Simulation summary

phonons alone in PBEsol, at 300 K run on LiZr3N4 (space group I4/mmm) finished: electronic mean free path ℓ at T = 300 K = 9.7 nm
r2SCAN run on Sc2PS (space group R-3m) finished: density = 3.47 g/cm³, formation energy with respect to competing phases = -4 meV atom⁻¹, cohesive energy per atom = 5.56 eV per atom, N(E_F) = 0.37 per eV per atom
r2SCAN run on FeGaN2 (space group Pna21) finished: maximum local moment m_max = 3.41 Bohr magnetons, J_s = 0.00 T, FM stabilisation energy against the most favourable competing order = -514 meV per magnetic atom
r2SCAN run on ReIr (space group Pmma) finished: shear elastic modulus = 247 GPa, elastic modulus (E) = 616 GPa
r2SCAN, harmonic run on NaLi4F5 (space group R-3m) finished: r2SCAN frequency of the lowest optical mode at Γ (negative values denote imaginary frequencies) = 106 cm^-1, r2SCAN wavenumber of the highest optical mode at Γ excluding the non-analytical term = 621 cm^-1, r2SCAN minimum phonon frequency ω_min over cell-doubling modes (< 0 if imaginary) = 54 cm^-1, softest unstable phonon frequency calculated with the r2SCAN functional (negative, or 0 if there is none) = 0 cm^-1, r²SCAN maximum phonon frequency ω_max = 628 cm^-1, r2SCAN phonon frequency averaged over all modes = 306 cm^-1
r2SCAN run on Fe5Co4Al (space group R-3m) finished: net spin moment = 1.96 μB per atom
r2SCAN+U run on CuHg3O4 (space group C2/c) (remark: without scattering by spins) finished: BTE-calculated LTC along the a axis at 300 K using r2SCAN+U = 2.10 W/mK, κ_lat,b (300 K, BTE, r²SCAN+U) = 1.68 W/mK, κ_L along c at 300 K (r2SCAN+U, phonon BTE) = 4.30 W/mK, largest eigenvalue of κ_lat (r2SCAN+U, phonon BTE, T = 300 K) = 4.37 W/mK, orientation-averaged κ_ph at 300 K with all elements monoisotopic (Boltzmann transport, r2SCAN with a Hubbard U correction) = 2.71 W/mK
r2SCAN run on AlWO4 (space group C2/m) finished: density = 7.69 g/cm³, formation energy with respect to competing phases = -16 meV atom⁻¹, cohesive energy per atom = 6.53 eV per atom [experiment: density 7.69 g/cm³ (single crystal)]
r2SCANh run on In2Al3As5 (space group Imm2) finished: calculated electronic band gap = 1.93 eV
r2SCAN run on Ca2Sn3O8 (space group R-3m) finished: bulk elastic modulus = 121 GPa
r2SCAN run on Cs8O (space group I4/m) finished: polarization-dependent reflectance difference (555 nm) = 16 points
r2SCAN+rVV10 run on CsGaSnTe4 (space group P4/n), temperature: 300 finished: max. principal κ_L (300 K, BTE, r2SCAN) = 1.09 W/mK, Tr(κ_L)/3 of the isotopically pure material at 300 K (BTE, r2SCAN functional) = 0.64 W/mK, four-phonon contribution to the total scattering rate of heat-carrying phonons at 300 K (BTE, r2SCAN) = 16.9 %, Λ at κ_cum/κ_L = 0.5 (r2SCAN phonon BTE, 300 K) = 5.0 nm, BTE-calculated LTC along the a axis at 300 K using r2SCAN = 0.40 W/mK, b-axis lattice thermal conductivity at 300 K from the Boltzmann transport equation with r2SCAN = 0.40 W/mK
the Bethe-Salpeter equation for an X-ray absorption spectrum (on r2SCAN's bands) run on SiOF6 (space group Cm) finished: X-ray absorption cross section at the first maximum of the oxygen K edge from the Bethe–Salpeter equation = 10.13 Mb
HSE06 run on Cs2SiTe3 (space group C2/m) finished: calculated electronic band gap = 1.82 eV
r2SCAN+rVV10 run on MgTe2 (space group Pnnm) finished: calculated electronic band gap = 0.99 eV
HSE06, with r2SCAN's spin-orbit correction and a shift set by hand run on ZnSn2O5 (space group Cmcm), wavelength: 355, thickness: 2000, diameter: 80, bias: 5, gap: HSE06, bands: semilocal, electron mobility: 20, permittivity: 40, shift: -0.38 (remark: with an input set by hand) finished: calculated energy gap of the photodiode's absorbing layer = 2.44 eV
rev-vdW-DF2 run on GeSeS (space group Pmmn) finished: average volume per atom = 24.0 Å³/atom
r2SCAN+rVV10 run on Ba2BiSb2 (space group Immm) finished: ΔH_f = -1.02 eV per atom
HSE06 run on BaZn2As2 (space group P-3m1) finished: calculated direct band gap = 1.04 eV
HSE06 run on BPH4 (space group Amm2) finished: calculated electronic band gap = 5.90 eV
r2SCAN+rVV10 run on NF3 (space group P63) finished: net spin moment = 0.00 μB per atom
r2SCAN run on Sc5Si3N (space group P63/mcm) finished: average C_abs/V of a small sphere in water (λ = 400–700 nm) = 14.8 μm² per μm³
r2SCAN run on LiAl3 (space group R-3m), (10-11) surface finished: work function = 3.91 eV
r2SCAN run on Fe3Ge (space group Pm-3m), (111) face finished: work function = 4.65 eV